First-principles data

a-InGaZnO (In:Ga:Zn = 3:1:1), O atom (bonded to 2 In, 1 Ga and 1 Zn; 2.77 Å from the defect) at an O vacancy (charge 0; the missing O was bonded to 3 In and 1 Ga; nearest metals Ga at 1.6 Å, In at 1.8 Å, In at 2.4 Å, In at 2.7 Å and In at 3.4 Å)
functional: r2SCAN meta-GGA
remark: such values missed their lab check; a learned potential made the glass
quadrupole coupling C_Q of ¹⁷O: 1.28 MHz
field-gradient asymmetry η: 0.46

hexagonal lanthanum sesquioxide (P3̄m1, #164), Sb dopant on a La site (Sb_La), q = -2, 4-fold coordinated O site, host O–La bond lengths 2.37–2.45 Å
functional: r2SCAN meta-GGA
Bader charge of O (one atom 0.9 Å from the defect's centre): -1.36 e
Bader charge of O (one atom 2.6 Å from the defect's centre): -1.37 e
Bader charge of La (one atom 2.6 Å from the defect's centre): 2.03 e
Bader charge of La (one atom 2.9 Å from the defect's centre): 2.07 e
Bader charge of La (one atom 3.0 Å from the defect's centre): 2.08 e
Bader charge of O (one atom 3.2 Å from the defect's centre): -1.40 e